ωB97M-V/SMD//B3LYP-D4 run on Ge-O bond-breaking step in wet etching of SiGe (modeled by the Ge(SiH3)3-OH cluster) by liquid water, extra explicit H2O: 3, medium: pure water, mechanism: direct with no adduct (remark: this method missed its lab check; the change with temperature is unreliable) finished: ΔG‡(80 °C, largest rise from reactants or any earlier minimum) = 116.8 kJ/mol, log10 of the pseudo-first-order Eyring rate constant per bond in s⁻¹ at 80 °C in pure water = -4.4, ΔG‡(160 °C, largest rise from reactants or any earlier minimum) = 130.7 kJ/mol, log10 of the pseudo-first-order Eyring rate constant per bond in s⁻¹ at 160 °C in pure water = -2.8
ωB97M-V/SMD//B3LYP-D4 run on aqueous cleavage of the Ge-Ge bond of GeH-Ge at a corner of a ten-atom cage cut from germanium and capped with H, as on a (111) face (a cluster model of germanium) by HF, dissociative route in 1 M etchant with 3 extra explicit solvent waters (remark: this method missed its lab check; the change with temperature is unreliable; ωB97M-V's barriers for Ge and SiGe are far above those from measured etch rates) finished: ΔG‡(80 °C, largest rise from reactants or any earlier minimum) = 185.2 kJ/mol, log10 of the per-bond transition state theory rate in s⁻¹ at 80 °C in 1 M etchant = -14.5
ωB97M-V/SMD//B3LYP-D4 run on aqueous cleavage of the Si-Si bond of SiH(NH2)2-SiH3 (a cluster model of silicon-rich nitride) by water, microsolvated by 3 additional waters, in pure water, associative channel (remark: this method missed its lab check; the change with temperature is unreliable) finished: ΔG‡(80 °C, largest rise from reactants or any earlier minimum) = 83.8 kJ/mol, log10 of the pseudo-first-order Eyring rate constant per bond in s⁻¹ at 80 °C in pure water = 0.5, ΔG‡(160 °C, largest rise from reactants or any earlier minimum) = 97.1 kJ/mol, log10 of the pseudo-first-order Eyring rate constant per bond in s⁻¹ at 160 °C in pure water = 1.2
ωB97M-V/SMD//B3LYP-D4 run on aqueous cleavage of the Sn-O bond of Sn(CH3)2(OH)-OSn(OH)2CH3 (a cluster model of a tin-oxo resist) by F⁻, explicit solvation by 3 further H2O, 1 mol dm⁻³ etchant, mechanism in which the metal first coordinates the new ligand (remark: this method missed its lab check; the change with temperature is unreliable; rough, as its top isn't a saddle; the metal has fewer neighbors than in many solids, so may react far more easily than its film; the metal may hold too few waters; ωB97M-V's barriers on metals are below measured ones; forms with a further bridge, which can be much lower, were left out) finished: ΔG‡(80 °C, largest rise from reactants or any earlier minimum) = 28.0 kJ/mol, log10 of the per-bond transition state theory rate in s⁻¹ at 80 °C in 1 M etchant = 8.7
ωB97M-V/SMD//B3LYP-D4 run on the aqueous cleavage of the Si-H bond of Si(OSiH3)(SiH3)2-H (a cluster model of silicon's native oxide) by water (helped by H3PO4), 3 further explicit waters, etchant at 1 mol/L, associative path (remark: this method missed its lab check; the change with temperature is unreliable) finished: ΔG‡(80 °C, largest rise from reactants or any earlier minimum) = 115.9 kJ/mol, log10 of the per-bond transition state theory rate in s⁻¹ at 80 °C in 1 M etchant = -4.3, ΔG‡(160 °C, largest rise from reactants or any earlier minimum) = 132.9 kJ/mol, log10 of the per-bond transition state theory rate in s⁻¹ at 160 °C in 1 M etchant = -3.1
ωB97M-V/SMD//B3LYP-D4 run on HF2⁻ + NH4⁺ cleavage of SiF3-H at its Si-H bond in water, microsolvated by 3 additional H2O, c(preassociated etchant) = 1 mol/L, associative path (remark: this method missed its lab check; the change with temperature is unreliable; rough, as its top isn't a saddle) finished: ΔG‡(80 °C, largest rise from reactants or any earlier minimum) = 40.5 kJ/mol, log10 of the per-bond transition state theory rate in s⁻¹ at 80 °C with 1 M preformed etchant complex = 6.9
ωB97M-V/SMD//B3LYP-D4 run on cleavage of the Si–Si bond in the Si cluster model Si(SiH3)F2-SiH3 by aqueous F⁻, no explicit water beyond the model, etchant concentration 1 mol·L⁻¹, associative mechanism (remark: this method missed its lab check; the change with temperature is unreliable; rough, as its top isn't a saddle; with so few waters the barrier may be far off) finished: ΔG‡(80 °C, largest rise from reactants or any earlier minimum) = 65.2 kJ/mol, log10 of the per-bond transition state theory rate in s⁻¹ at 80 °C in 1 M etchant = 3.2
ωB97M-V/SMD//B3LYP-D4 run on the aqueous oxidation of the Si-Ge bond of SiH(GeH3)2-GeH3 (a cluster model of SiGe) by H2O2 with HCl, 3 further explicit waters, etchant at 1 mol/L, its parts already together, one-step oxidation (remark: this method missed its lab check; the change with temperature is unreliable; ωB97M-V's barriers for Ge and SiGe are far above those from measured etch rates) finished: ΔG‡(80 °C, largest rise from reactants or any earlier minimum) = 151.3 kJ/mol, log10 of the per-bond transition state theory rate in s⁻¹ at 80 °C with 1 M preformed etchant complex = -9.5